compound & space group & case & method & remark & result \\
\hline
Co4Al5Si & C2/m & (20-1) surface & DFT (r2SCAN) & on (20−1), nearest to Co & dissociative adsorption barrier of gas-phase H$_{2}$ (r2SCAN) 0.02 eV; E$_{FS}$(H$_{2}$ dissociation, adjacent fragments, r²SCAN) -1.14 eV; r2SCAN transition-state energy for H$_{2}$ dissociation 0.02 eV \\
AlMg & P4/mmm, #123 & (101) face & DFT (r2SCAN) & on (101), next to Al and Mg & dissociative adsorption barrier of gas-phase H$_{2}$ (r2SCAN) 0.88 eV; E$_{FS}$(H$_{2}$ dissociation, adjacent fragments, r²SCAN) -0.21 eV; r2SCAN transition-state energy for H$_{2}$ dissociation 0.88 eV \\
Hf$_{2}$N$_{2}$Zr & R$\bar{3}$m, #166 & (01$\bar{1}$5) face & DFT (r2SCAN) & on (01−15), with the saddle 0.03 eV below the gas & dissociative adsorption barrier of gas-phase H$_{2}$ (r2SCAN) 0 eV \\
zinc-blende GaAs & F-43m & (110) surface & DFT (r2SCAN) & on (110), next to As and Ga & dissociative adsorption barrier of gas-phase H$_{2}$ (r2SCAN) 0.904 eV; E$_{FS}$(H$_{2}$ dissociation, adjacent fragments, r²SCAN) -0.10 eV; r2SCAN transition-state energy for H$_{2}$ dissociation 0.90 eV \\
Li5Ni7O12 & P1 & (112) surface & DFT (r2SCAN) & on (112), next to Ni and O & dissociative adsorption barrier of gas-phase H$_{2}$ (r2SCAN) 0.62 eV; energy barrier for H$_{2}$ dissociation from the molecularly adsorbed state (r²SCAN) 0.73 eV; r2SCAN transition-state energy for H$_{2}$ dissociation 0.62 eV; E$_{FS}$(H$_{2}$ dissociation, adjacent fragments, r²SCAN) -0.03 eV \\
As$_{4}$Rb$_{2}$SiZn$_{3}$ & C222, #21 & (101) face & DFT (r2SCAN) & on (101), next to As and Zn & dissociative adsorption barrier of gas-phase H$_{2}$ (r2SCAN) 0.762 eV; energy barrier for H$_{2}$ dissociation from the molecularly adsorbed state (r²SCAN) 0.83 eV; r2SCAN transition-state energy for H$_{2}$ dissociation 0.76 eV; E$_{FS}$(H$_{2}$ dissociation, adjacent fragments, r²SCAN) 0.15 eV \\
Ag$_{2}$CdS$_{2}$Se$_{2}$Si & C2, #5 & (100) face & DFT (r2SCAN) & on (100), next to Ag and S & dissociative adsorption barrier of gas-phase H$_{2}$ (r2SCAN) 1.484 eV; E$_{FS}$(H$_{2}$ dissociation, adjacent fragments, r²SCAN) 1.38 eV; r2SCAN transition-state energy for H$_{2}$ dissociation 1.48 eV \\
CeGeTi & I4/mmm, #139 & (001) face & DFT (r2SCAN) & on (001), with the saddle 0.21 eV below the gas & dissociative adsorption barrier of gas-phase H$_{2}$ (r2SCAN) 0 eV \\
Cu6Si & R-3m & (11-20) surface & DFT (r2SCAN) & on (11−20), next to Cu & dissociative adsorption barrier of gas-phase H$_{2}$ (r2SCAN) 0.436 eV; E$_{FS}$(H$_{2}$ dissociation, adjacent fragments, r²SCAN) -0.54 eV; r2SCAN transition-state energy for H$_{2}$ dissociation 0.44 eV \\
zirconium ditelluride & Fd$\bar{3}$m, #227 & (100) face & DFT (r2SCAN) & on (100), nearest to Te & dissociative adsorption barrier of gas-phase H$_{2}$ (r2SCAN) 1.144 eV \\
Ga$_{3}$Ni$_{4}$Si & R3, #146 & (21$\bar{3}$1) face & DFT (r2SCAN) & on the NiGa side of (21−31), with the saddle 0.36 eV below the gas & dissociative adsorption barrier of gas-phase H$_{2}$ (r2SCAN) 0 eV \\
MnN$_{2}$W & Pbcm, #57 & (001) face & DFT (r2SCAN) & on (001), with the saddle 0.41 eV below the gas & dissociative adsorption barrier of gas-phase H$_{2}$ (r2SCAN) 0 eV \\
Zr4Al2S & C2/m & (31-1) surface & the study of a molecule's splitting in DFT (r2SCAN, on a path from the gas that only a learned potential relaxed) & on (31−1) & dissociative adsorption barrier of gas-phase H$_{2}$ (r2SCAN) 0 eV \\
Ta2V3Ge & P63/mmc & (10-10) surface & the study of a molecule's splitting in DFT (r2SCAN, on a path from the gas that only a learned potential relaxed) & on (10−10) & dissociative adsorption barrier of gas-phase H$_{2}$ (r2SCAN) 0 eV \\
C$_{3}$Ce$_{2}$Ni$_{5}$ & P4/mbm, #127 & (001) face & DFT (r2SCAN) & on the Ni4C3 side of (001), with the saddle 0.16 eV below the gas & dissociative adsorption barrier of gas-phase H$_{2}$ (r2SCAN) 0 eV \\
Tc$_{4}$Ti$_{3}$U & Pmmm, #47 & (112) face & the study of a molecule's splitting in DFT (r2SCAN, on a path from the gas that only a learned potential relaxed) & on (112) & dissociative adsorption barrier of gas-phase H$_{2}$ (r2SCAN) 0 eV \\